DFT results

| compound | space group | theory | remark | result |
|---|---|---|---|---|
| tetragonal intermetallic CaMg$_{2}$Pd$_{3}$ | #123 | DFT-r2SCAN | - | shear modulus 20.6 GPa; Young's modulus 57.1 GPa; Poisson ratio 0.39; density 6.43 g/cm³; hydrostatic bulk modulus 83.6 GPa; universal anisotropy index 7.6 |
| rhombohedral intermetallic ZrFe$_{3}$ | #166 | DFT-r2SCAN | - | nearest neighbours (Fe–Fe) 2.45 Å; nearest neighbours (Zr–Fe) 2.86 Å |
| La2CoAgIn | P4/mmm | DFT-r2SCAN | - | electrons per atom (filled shells, La 5d) 2.2; band centre from the Fermi level (filled shells, La 5d) -2.22 eV; electrons per atom (filled shells, La 4f) 0.2; band centre from the Fermi level (filled shells, La 4f) -1.65 eV; electrons per atom (filled shells, Co 3d) 8.0; band centre from the Fermi level (filled shells, Co 3d) -2.25 eV |
| orthorhombic intermetallic TmNiAl$_{4}$ | #63 | DFT-r2SCAN | - | elastic constant (C11) 193 GPa; elastic constant (C12) 46.7 GPa; elastic constant (C13) 81.8 GPa; elastic constant (C22) 212 GPa; elastic constant (C23) 62.7 GPa; elastic constant (C33) 152 GPa |
| tetragonal intermetallic Ti$_{2}$RuIr | #123 | DFT-r2SCAN | - | plasma frequency 4.85 eV; rms Fermi velocity 4.38 ×10⁵ m/s; resistivity times mean free path 9.58 ×10⁻¹⁶ Ω m²; lowest plasma frequency 4.07 eV; highest plasma frequency 5.20 eV; resistivity times mean free path along best axis 8.16 ×10⁻¹⁶ Ω m² |
| orthorhombic intermetallic HoNiAl$_{4}$ | #63 | DFT-r2SCAN | - | resistivity times mean free path along worst axis 33.6 ×10⁻¹⁶ Ω m² |
| orthorhombic scandium tantalum nitride (Sc$_{4}$TaN$_{5}$) | #71 | DFT-r2SCAN | - | field gradient Vzz (Ta) 10.4 ×10²¹ V/m²; field gradient's asymmetry (Ta) 0.48; quadrupole coupling size (Ta) 794 MHz; highest NQR line (Ta) 166 MHz |
| cubic intermetallic AgAl$_{7}$ | #225 | DFT-r2SCAN | metallic, and in good metals electrons carry most of the heat | electronic thermal conductivity by Wiedemann Franz at 300 K 100 W/(m K); bulk over shear modulus 2.02; longitudinal sound speed 6.39 km/s; transverse sound speed 3.49 km/s; mean sound speed 3.89 km/s; Debye temperature 459 K; minimum lattice thermal conductivity 1.2 W/(m K) |
| orthorhombic barium nickel phosphide (BaNi$_{2}$P$_{3}$) | #63 | DFT-r2SCAN | - | plasma frequency 3.27 eV; rms Fermi velocity 5.18 ×10⁵ m/s; resistivity times mean free path 25.6 ×10⁻¹⁶ Ω m²; lowest plasma frequency 1.54 eV; highest plasma frequency 4.15 eV; resistivity times mean free path along best axis 16.9 ×10⁻¹⁶ Ω m² |
| orthorhombic intermetallic Mg$_{2}$Ni$_{2}$Zn | #71 | DFT-r2SCAN | - | plasma frequency 5.62 eV; rms Fermi velocity 6.38 ×10⁵ m/s; resistivity times mean free path 10.7 ×10⁻¹⁶ Ω m²; lowest plasma frequency 4.96 eV; highest plasma frequency 6.26 eV; resistivity times mean free path along best axis 8.61 ×10⁻¹⁶ Ω m² |
| cubic intermetallic MnCuAuZn | #216 | DFT-r2SCAN | - | sizes of spin moments (with spin-orbit coupling, Mn) 4.00 μB; net spin moment (with spin-orbit coupling) 4.02 μB per formula unit |
| trigonal actinium gallium neptunium oxide (AcGaNpO$_{6}$) | #149 | DFT-r2SCAN | - | net moment 0.11 μB per atom |
| cubic AuAsF$_{6}$ | #216 | DFT-r2SCAN | - | energy above hull 83 meV/atom; cohesive energy 3.23 eV/atom; density 5.36 g/cm³; formation energy with spin-orbit coupling -1.767 eV/atom |
| hexagonal intermetallic DyPdIn | #189 | DFT-r2SCAN | - | elastic constant (C11) 136 GPa; elastic constant (C12) 83.0 GPa; elastic constant (C13) 83.0 GPa; elastic constant (C33) 110 GPa; elastic constant (C44) 45.2 GPa |
| monoclinic Ni$_{2}$Ba$_{2}$Ge$_{2}$N | #12 | DFT-r2SCAN | - | absorption of a small sphere in water (400 to 700 nm) 24 μm²/μm³; absorption of a small sphere in water (700 to 1350 nm) 6.8 μm²/μm³ |
| rhombohedral intermetallic SrCaRhZn | #160 | r2SCAN+rVV10 | - | shear modulus 11.5 GPa; Young's modulus 30.5 GPa; Poisson ratio 0.33; density 4.15 g/cm³; hydrostatic bulk modulus 25.2 GPa; universal anisotropy index 2.0 |
| SrPdAs | P63/mmc | DFT-r2SCAN | - | states at the Fermi level per eV per atom of its element (Sr 4d) 0.30; states at the Fermi level per eV per atom of its element (Pd 4d) 0.59; states at the Fermi level per eV per atom of its element (As 4s) 0.021; states at the Fermi level per eV per atom of its element (As 4p) 0.85 |
| monoclinic platinum germanide (Pt$_{5}$Ge$_{2}$) | #15 | DFT-r2SCAN | - | reflectance (450 nm) 53 %; reflectance (550 nm) 57 %; reflectance (633 nm) 61 %; reflectance (650 nm) 62 % |
| triclinic thallium lead mercury iodide (Tl$_{2}$PbHgI$_{6}$) | #1 | r2SCAN+rVV10 | - | energy of formation -0.55 eV per atom |
| trigonal cesium americium fluoride (Cs$_{2}$AmF$_{6}$) | #164 | DFT-HSE06 | - | calculated least direct gap 3.48 eV |
| triclinic C$_{5}$H$_{6}$O$_{4}$ | #2 | r2SCAN+rVV10 | - | energy above hull 173 meV/atom; cohesive energy 4.87 eV/atom; density 1.61 g/cm³ |
| monoclinic copper aluminum tungsten oxide (CuAlW$_{2}$O$_{8}$) | #13 | DFT-r2SCAN | - | electron density of states mass 2.5 m_e; effective density of conduction states at 300 K 9.8e+19 per cm³; distance to the next conduction band 0.10 eV; hole mass 1.7 m_e; hole density of states mass 2.9 m_e; effective density of valence states at 300 K 1.2e+20 per cm³ |
| NaInNpBr6 | P-31c | r2SCAN+rVV10 shifted to the HSE06 gap | - | refractive index at 589 nm (across c) 1.70; refractive index at 589 nm (along c) 1.44 |
| monoclinic CrTe$_{2}$I | #12 | DFT-HSE06 | - | calculated least direct gap 1.00 eV |